Simulation summary

1. Sc₃IrGa₅ intermetallic (P31m), neutral Ir-on-Sc antisite, simulation box of 27 atoms: HSE06 hybrid DFT density of states within about 0.4 eV of the Fermi level 0.267 states/eV per atom
2. gallium vanadium oxide GaVO₄ (C2/m), (001) facet, t_film = 12.4 Å: HISS electron affinity 4.22 eV
3. Ga₂AsSb (P1), P at the Sb position (site 3 of 4), substitution level 1/8: HSE06 hybrid DFT theoretical widest gap near the Fermi level 0.832 eV, theoretical gap between filled and empty levels 0.832 eV; vs experiment: undoped GaAs0.5Sb0.5 (alloy, F-43m): band gap = 0.81 eV
4. lithium barium tantalum oxide LiBa₃Ta₂O₉ (P3̄m1), neutral B interstitial, pure-element reservoirs, 30-atom supercell: LAK (remark: doubtful: it includes the strain energy of another functional's geometry) formation energy -3.91 eV
5. lithium scandium nickel silicide LiScNiSi (F4̄3m), P at the Si position, substitution level 1/8: HSE06 hybrid DFT theoretical widest gap near the Fermi level 0.830 eV, theoretical gap between filled and empty levels 0.000 eV
6. zirconium cobalt silicide ZrCoSi (P2₁/m), As at the Si position (next to 3 Co and 6 Zr), substitution level 1/12: r2SCAN-L (remark: doubtful: it includes the strain energy of another functional's geometry) substitution energy -0.42 eV
7. zirconium titanium chromium nitride Zr₂Ti₂Cr₃N₇ (R3m): MACE-MPA-0 (machine-learned potential) bulk modulus 216 GPa
8. TaMoAs2 (P-3m1): MS-PBEl density of states within about 0.2 eV of the Fermi level 0.419 states/eV per atom, mean Fermi velocity 4.576 10⁵ m/s